tetragonal CaYNO (space group P4/mmm) | TM | formation enthalpy: -2.40 eV atom⁻¹
Al4AsBi3 (space group Pmm2) | PBEsol+D3(BJ) (remark: doubtful: it includes the strain energy of another functional's geometry) | formation enthalpy: 0.09 eV atom⁻¹
tetragonal LaRuCoB₂ (space group I4̄m2) | LDA | formation enthalpy: -0.47 eV atom⁻¹
orthorhombic ordered Hg₀.₂₅Mg₀.₅Zn₀.₂₅Se₀.₂₅Te₀.₇₅ (space group Amm2) | r²SCAN | formation enthalpy: -0.75 eV atom⁻¹